| crystal | space group | system | theory | remark | substitution energy [eV] |
|---|---|---|---|---|---|
| wolframite InNbO₄ | - | Ag substitutional on Nb (Ag(Nb)), substitution level 1/4 | DFT-r2SCAN | - | 12.65 |
| rhombohedral Al3 Ga4 Sb7 | R3 | Ge substitutional on Ga (Ge(Ga)) (site 2 of 2), substitution level 1/8 | rev-vdW-DF2 | doubtful: it includes the strain energy of another functional's geometry | 1.00 |
| B2 ScPd | - | Cd substitutional on Pd (Cd(Pd)), substitution level 1/16 | DFT-r2SCAN | - | 1.40 |
| Sn5Ge7 | P3 | Mn substituting for Sn (next to 1 Ge and 3 Sn), 1 in 15 | DFT-r2SCAN | - | 1.01 |
| tetragonal Mg1 O4 Se1 | I4̄ | S substitutional on Se (S(Se)), substitution level 1/8 | r2SCAN+rVV10 | doubtful: it includes the strain energy of another functional's geometry | -3.56 |
| Cu2ZnGeTe4 | I-42m | Pb substituting for Cu, 1 in 8 | DFT-HSE06 | doubtful: it includes the strain energy of another functional's geometry | 1.62 |
| tetragonal Ca5 Ge3 | I4/mcm | Si substitutional on Ge (Si(Ge)) (8-fold site), substitution level 1/12 | DFT-PBEsol | - | 0.50 |
| cubic Nb1 Ni4 Rh1 | F4̄3m | Ta substitutional on Nb (Ta(Nb)), substitution level 1/4 | DFT-r2SCAN | - | -0.17 |
| tetragonal C2 Si1 Ta1 | P4̄m2 | Nb substitutional on Ta (Nb(Ta)), substitution level 1/8 | PET-OMAD-S (machine-learned potential) | - | 0.15 |
| hexagonal La4 Si5 Zn3 | P6̄m2 | Cu substitutional on Zn (Cu(Zn)) (site 1 of 2), substitution level 1/9 | r2SCAN+SOC | doubtful: it includes the strain energy of another functional's geometry | 0.16 |
| triclinic Al3 As5 In4 P2 | P1 | Si substitutional on As (Si(As)) (site 2 of 5), substitution level 1/10 | r2SCAN+D3(BJ)-ATM | doubtful | 1.92 |
| monoclinic As3 In4 N1 | P2₁ | Pb substitutional on In (Pb(In)) (site 2 of 4), substitution level 1/16 | DFT-PBEsol | - | 0.39 |
| orthorhombic Se1 Te5 Zn6 | Pmm2 | Cd substitutional on Zn (Cd(Zn)) (site 1 of 4), substitution level 1/12 | DFT-PBEsol | - | 0.13 |
| tetragonal Hg1 Li2 Sn1 Te4 | I4̄2m | Pb substitutional on Sn (Pb(Sn)), substitution level 1/4 | MACE-MPA-0+D3(BJ) (machine-learned potential) | - | 0.82 |
| Mn23C6 | Fm-3m | Fe substituting for Mn (3-fold site), 1 in 23 | DFT-r2SCAN | doubtful | -0.04 |
| TiTe | Pnma | P substituting for Te, 1 in 16 | DFT-HSE06 | doubtful: it includes the strain energy of another functional's geometry | -0.36 |
| triclinic C4 Mo1 Ta4 V1 | P1̄ | Zr substitutional on Ta (Zr(Ta)) (site 2 of 2), substitution level 1/12 | PET-OMAD-S (machine-learned potential) | - | -0.04 |
| trigonal Ga3 Ir2 Sc3 | P31m | Lu substitutional on Sc (Lu(Sc)), substitution level 1/9 | DFT-PBEsol | - | 0.19 |
| tetragonal Al3 Fe2 Ni1 | P4/mmm | Zn substitutional on Al (Zn(Al)) (next to 6 Al, 4 Fe and 4 Ni), substitution level 1/12 | DFT-PBEsol | - | 1.06 |
| monoclinic Cd3 Hg2 Mg1 Te6 | C2 | In substitutional on Hg (In(Hg)) (site 2 of 2), substitution level 1/6 | DFT-r2SCAN | doubtful | 0.16 |
| La4Ni3Pb4 | R3 | K substituting for La (7-fold site), 1 in 12 | DFT-PBEsol | - | 1.37 |
| zinc-blende CdS | F-43m | Sc substituting for Cd, 1 in 16 | PET-MAD-S 1.6 (machine-learned potential) | - | -2.65 |
| Ca2Ta2O7 | C2/m | Nb substituting for Ta, 1 in 6 | DFT-HSE06 | doubtful | 0.51 |
| tetragonal Ag1 Cu1 Ge1 Hg1 Te4 | I4̄ | Ga substitutional on Hg (Ga(Hg)), substitution level 1/5 | vdW-DF-C09 | doubtful: it includes the strain energy of another functional's geometry | -0.18 |
| monoclinic Al2 N3 Sc1 | Cm | Mg substitutional on Sc (Mg(Sc)) (site 2 of 2), substitution level 1/6 | SevenNet-0 (machine-learned potential) | - | 2.29 |
| monoclinic Ag1 Pt2 Se4 | P2/m | Cl substitutional on Se (Cl(Se)) (next to 1 Ag and 3 Pt), substitution level 1/16 | DFT-PBEsol | - | 0.60 |
| NbNi2Si2 | I4/mmm | Cu substituting for Ni, 1 in 10 | MACE-MPA-0 (machine-learned potential) | - | 0.92 |
| tetragonal Al5 Fe1 Sc1 | P4/mmm | Mo substitutional on Fe (Mo(Fe)), substitution level 1/4 | PET-OMat-S (machine-learned potential) | - | 1.72 |
| trigonal Bi1 Sb5 Se2 Te7 | P3m1 | S substitutional on Se (S(Se)) (3-fold site), substitution level 1/6 | SevenNet-l3i5+D3(BJ) (machine-learned potential) | - | 0.00 |
| tetragonal Si3 Y1 | I4/mmm | Ru substitutional on Y (Ru(Y)) (17-fold site), substitution level 1/8 | PET-OMat-S (machine-learned potential) | - | 2.12 |
| n = 2 Ruddlesden–Popper Sr₃Ti₂O₇ | - | As substitutional on O (As(O)) (site 2 of 3), substitution level 1/14 | DFT-PBEsol | - | 6.49 |
| monoclinic Ge4 Si5 Sn3 | Cm | In substitutional on Sn (In(Sn)) (next to 2 Ge, 1 Si and 1 Sn), substitution level 1/6 | DFT (LDA) | doubtful: it includes the strain energy of another functional's geometry | 0.18 |